Q: What does r2SCAN+rVV10 give for La6Si2BiTe3 (C2/m, monoclinic)?
A: The electron occupation of the 5d subshell per lanthanum atom is 2.0, the electron occupation of the 4f subshell per lanthanum atom is 0.1, the E_F-referenced center of mass of the occupied La 4f partial DOS is -1.76 eV, the electron occupation of the 3p subshell per silicon atom is 3.1, the E_F-referenced center of mass of the occupied Si 3p partial DOS is -1.22 eV and the electron occupation of the 6s subshell per bismuth atom is 1.5.

Task: estimate the r2SCAN result for SnGaInMg (F-43m, cubic).
Answer: electron occupation of the 5s subshell per indium atom 1.5, E_F-referenced center of mass of the occupied In 5s partial DOS -4.76 eV, electron occupation of the 5p subshell per indium atom 2.0, E_F-referenced center of mass of the occupied In 5p partial DOS -3.65 eV, electron occupation of the 4s subshell per gallium atom 1.5 and E_F-referenced center of mass of the occupied Ga 4s partial DOS -5.00 eV

Task: estimate the r2SCAN result for Er6Zn23 (Fm-3m).
Answer: electron occupation of the 5d subshell per erbium atom 2.8, E_F-referenced center of mass of the occupied Er 5d partial DOS -2.10 eV, electron occupation of the 3d subshell per zinc atom 10 and E_F-referenced center of mass of the occupied Zn 3d partial DOS -7.71 eV

Task: estimate the r2SCAN result for Bi2OsNiZr2 (I-42d, tetragonal).
Answer: electron occupation of the 6s subshell per bismuth atom 1.6, normalized first moment of the occupied Bi 6s projected density of states about the VBM -11.55 eV, electron occupation of the 6p subshell per bismuth atom 3.6 and normalized first moment of the occupied Bi 6p projected density of states about the VBM -3.46 eV

Task: estimate the r2SCAN+rVV10 result for RbSb4F13 (I4/m).
Answer: electron occupation of the 4p subshell per rubidium atom 6.0, normalized first moment of the occupied Rb 4p projected density of states about the VBM -6.95 eV, electron occupation of the 5s subshell per antimony atom 1.7, normalized first moment of the occupied Sb 5s projected density of states about the VBM -4.62 eV, electron occupation of the 5p subshell per antimony atom 1.2 and normalized first moment of the occupied Sb 5p projected density of states about the VBM -3.13 eV

Task: estimate the r2SCAN result for In5Rh2Ti4 (P2/m, monoclinic).
Answer: electron occupation of the 5p subshell per indium atom 2.3 and E_F-referenced center of mass of the occupied In 5p partial DOS -3.21 eV

Task: estimate the r2SCAN+rVV10 result for AlSe (P-6m2, hexagonal).
Answer: electron occupation of the 3p subshell per aluminum atom 1.8, electron occupation of the 4p subshell per selenium atom 4.5 and normalized first moment of the occupied Se 4p projected density of states about the VBM -3.28 eV

Q: What does r2SCAN+rVV10 give for Bi2Sc2Sr2P (I4/mmm, tetragonal)?
A: The electron occupation of the 3p subshell per phosphorus atom is 4.3 and the E_F-referenced center of mass of the occupied P 3p partial DOS is -3.84 eV.

Q: What does r2SCAN give for AlCrRu2 (P4/mmm, tetragonal)?
A: The electron occupation of the 4d subshell per ruthenium atom is 7.4, the E_F-referenced center of mass of the occupied Ru 4d partial DOS is -2.81 eV, the electron occupation of the 3d subshell per chromium atom is 4.9, the E_F-referenced center of mass of the occupied Cr 3d partial DOS is -2.47 eV, the electron occupation of the 3p subshell per aluminum atom is 2.1 and the E_F-referenced center of mass of the occupied Al 3p partial DOS is -3.94 eV.

Q: What does r2SCAN give for Be2Si2AsP3 (C2, monoclinic)?
A: The electron occupation of the 3p subshell per silicon atom is 2.4, the electron occupation of the 4s subshell per arsenic atom is 1.4, the normalized first moment of the occupied As 4s projected density of states about the VBM is -11.00 eV, the electron occupation of the 4p subshell per arsenic atom is 3.6, the normalized first moment of the occupied As 4p projected density of states about the VBM is -3.00 eV and the electron occupation of the 3p subshell per phosphorus atom is 3.7.

Q: What does r2SCAN+U+rVV10 give for V3OF11 (P1, triclinic)?
A: The electron occupation of the 3d subshell per vanadium atom is 2.7, the normalized first moment of the occupied V 3d projected density of states about the VBM is -4.63 eV, the electron occupation of the 2p subshell per oxygen atom is 4.5, the normalized first moment of the occupied O 2p projected density of states about the VBM is -3.96 eV, the electron occupation of the 2p subshell per fluorine atom is 5.5 and the normalized first moment of the occupied F 2p projected density of states about the VBM is -4.28 eV.

Q: What does r2SCAN give for AcRhH6 (R-3m)?
A: The electron occupation of the 6d subshell per actinium atom is 1.7, the normalized first moment of the occupied Ac 6d projected density of states about the VBM is -2.35 eV, the electron occupation of the 5f subshell per actinium atom is 0.5, the normalized first moment of the occupied Ac 5f projected density of states about the VBM is -1.64 eV, the electron occupation of the 4d subshell per rhodium atom is 8.1 and the normalized first moment of the occupied Rh 4d projected density of states about the VBM is -1.68 eV.

Q: What does r2SCAN give for GaRhCoTa (F-43m, cubic)?
A: The electron occupation of the 4s subshell per gallium atom is 1.1, the E_F-referenced center of mass of the occupied Ga 4s partial DOS is -8.01 eV, the electron occupation of the 4p subshell per gallium atom is 2.6 and the E_F-referenced center of mass of the occupied Ga 4p partial DOS is -4.03 eV.

Q: What does r2SCAN give for La3Ni2Zn (P21/c)?
A: The electron occupation of the 5d subshell per lanthanum atom is 2.5, the E_F-referenced center of mass of the occupied La 5d partial DOS is -1.79 eV, the electron occupation of the 4f subshell per lanthanum atom is 0.2, the E_F-referenced center of mass of the occupied La 4f partial DOS is -1.47 eV, the electron occupation of the 3d subshell per nickel atom is 8.9 and the E_F-referenced center of mass of the occupied Ni 3d partial DOS is -2.01 eV.

Q: What does r2SCAN give for Cu2NiAl (P4/mmm)?
A: The electron occupation of the 3d subshell per copper atom is 9.7, the E_F-referenced center of mass of the occupied Cu 3d partial DOS is -3.61 eV, the electron occupation of the 3d subshell per nickel atom is 9.0, the E_F-referenced center of mass of the occupied Ni 3d partial DOS is -2.02 eV, the electron occupation of the 3p subshell per aluminum atom is 2.6 and the E_F-referenced center of mass of the occupied Al 3p partial DOS is -4.45 eV.

Q: What does r2SCAN give for Pd5HfSc4 (P4/mmm, tetragonal)?
A: The electron occupation of the 3d subshell per scandium atom is 1.7, the E_F-referenced center of mass of the occupied Sc 3d partial DOS is -2.42 eV, the electron occupation of the 5d subshell per hafnium atom is 2.9, the E_F-referenced center of mass of the occupied Hf 5d partial DOS is -3.03 eV, the electron occupation of the 4d subshell per palladium atom is 9.3 and the E_F-referenced center of mass of the occupied Pd 4d partial DOS is -3.81 eV.

Q: What does r2SCAN give for Be5PdRh4 (P4/mmm, tetragonal)?
A: The electron occupation of the 4d subshell per rhodium atom is 8.3, the E_F-referenced center of mass of the occupied Rh 4d partial DOS is -2.53 eV, the electron occupation of the 4d subshell per palladium atom is 9.2 and the E_F-referenced center of mass of the occupied Pd 4d partial DOS is -3.44 eV.

Q: What does r2SCAN+rVV10 give for Ba4SiAs4 (P4_2/nmc, tetragonal)?
A: The electron occupation of the 5p subshell per barium atom is 6.0, the normalized first moment of the occupied Ba 5p projected density of states about the VBM is -13.28 eV, the electron occupation of the 3p subshell per silicon atom is 2.6, the electron occupation of the 4s subshell per arsenic atom is 1.7, the normalized first moment of the occupied As 4s projected density of states about the VBM is -9.65 eV and the electron occupation of the 4p subshell per arsenic atom is 4.6.

Q: What does r2SCAN give for Pd9Ca3B2As (P-3m1, trigonal)?
A: The electron occupation of the 4p subshell per arsenic atom is 4.0 and the E_F-referenced center of mass of the occupied As 4p partial DOS is -3.73 eV.

Task: estimate the r2SCAN+rVV10 result for tetragonal InTlTe2 (I4/mcm, tetragonal).
Answer: electron occupation of the 5s subshell per tellurium atom 1.7, normalized first moment of the occupied Te 5s projected density of states about the VBM -10.75 eV, electron occupation of the 5p subshell per tellurium atom 4.3 and normalized first moment of the occupied Te 5p projected density of states about the VBM -2.18 eV

Q: What does r2SCAN give for AuPd6Ba2Si (C2/m, monoclinic)?
A: The electron occupation of the 3p subshell per silicon atom is 2.7 and the E_F-referenced center of mass of the occupied Si 3p partial DOS is -3.68 eV.

Q: What does r2SCAN+U give for CuZn(SeO3)2 (P21/c)?
A: The electron occupation of the 2p subshell per oxygen atom is 5.0 and the normalized first moment of the occupied O 2p projected density of states about the VBM is -3.05 eV.

Task: estimate the r2SCAN+U result for V4O5F7 (P1, triclinic).
Answer: electron occupation of the 3d subshell per vanadium atom 2.9, normalized first moment of the occupied V 3d projected density of states about the VBM -3.78 eV, electron occupation of the 2p subshell per oxygen atom 4.6, normalized first moment of the occupied O 2p projected density of states about the VBM -3.42 eV, electron occupation of the 2p subshell per fluorine atom 5.6 and normalized first moment of the occupied F 2p projected density of states about the VBM -4.88 eV

Q: What does r2SCAN give for Tl5Ca3 (Cmcm, orthorhombic)?
A: The electron occupation of the 6s subshell per thallium atom is 1.6, the E_F-referenced center of mass of the occupied Tl 6s partial DOS is -6.41 eV, the electron occupation of the 6p subshell per thallium atom is 2.3 and the E_F-referenced center of mass of the occupied Tl 6p partial DOS is -2.10 eV.

Task: estimate the r2SCAN result for PuCuPb2S5 (Cmc2_1, orthorhombic).
Answer: electron occupation of the 5f subshell per plutonium atom 5.1, E_F-referenced center of mass of the occupied Pu 5f partial DOS -1.49 eV, electron occupation of the 3p subshell per sulfur atom 4.6 and E_F-referenced center of mass of the occupied S 3p partial DOS -2.43 eV

Task: estimate the r2SCAN+rVV10 result for CaRb2GeBr6 (Fm-3m, cubic).
Answer: electron occupation of the 4p subshell per rubidium atom 6.0, normalized first moment of the occupied Rb 4p projected density of states about the VBM -10.18 eV, electron occupation of the 4s subshell per germanium atom 2.0, normalized first moment of the occupied Ge 4s projected density of states about the VBM -5.69 eV, electron occupation of the 4p subshell per germanium atom 1.6 and electron occupation of the 4p subshell per bromine atom 5.6

Task: estimate the r2SCAN result for Zr3CuGa3 (C2/m).
Answer: electron occupation of the 4d subshell per zirconium atom 3.0, E_F-referenced center of mass of the occupied Zr 4d partial DOS -1.65 eV, electron occupation of the 3d subshell per copper atom 9.6, E_F-referenced center of mass of the occupied Cu 3d partial DOS -3.47 eV, electron occupation of the 4s subshell per gallium atom 1.1 and E_F-referenced center of mass of the occupied Ga 4s partial DOS -6.70 eV

Task: estimate the r2SCAN result for OsLi5O6 (C2/m, monoclinic).
Answer: electron occupation of the 5d subshell per osmium atom 4.8, normalized first moment of the occupied Os 5d projected density of states about the VBM -6.48 eV, electron occupation of the 2p subshell per oxygen atom 5.0 and normalized first moment of the occupied O 2p projected density of states about the VBM -3.57 eV

Task: estimate the r2SCAN result for Ag4AuO4 (I4/m).
Answer: electron occupation of the 4d subshell per silver atom 9.7, E_F-referenced center of mass of the occupied Ag 4d partial DOS -3.06 eV, electron occupation of the 5d subshell per gold atom 8.8, E_F-referenced center of mass of the occupied Au 5d partial DOS -5.16 eV, electron occupation of the 2p subshell per oxygen atom 5.0 and E_F-referenced center of mass of the occupied O 2p partial DOS -3.67 eV

Task: estimate the r2SCAN result for Cu2PdCoSc4 (R-3m, rhombohedral).
Answer: electron occupation of the 3d subshell per scandium atom 1.9, E_F-referenced center of mass of the occupied Sc 3d partial DOS -1.97 eV, electron occupation of the 3d subshell per cobalt atom 7.9, E_F-referenced center of mass of the occupied Co 3d partial DOS -1.95 eV, electron occupation of the 4d subshell per palladium atom 9.3 and E_F-referenced center of mass of the occupied Pd 4d partial DOS -3.75 eV

Q: What does r2SCAN+rVV10 give for C18H18Br2N2O2 (P-1, triclinic)?
A: The electron occupation of the 2p subshell per nitrogen atom is 3.7, the normalized first moment of the occupied N 2p projected density of states about the VBM is -5.83 eV, the electron occupation of the 4p subshell per bromine atom is 5.0 and the normalized first moment of the occupied Br 4p projected density of states about the VBM is -2.54 eV.

Q: What does r2SCAN give for InIrSm (P-62m, hexagonal)?
A: The electron occupation of the 5p subshell per indium atom is 2.0 and the E_F-referenced center of mass of the occupied In 5p partial DOS is -2.85 eV.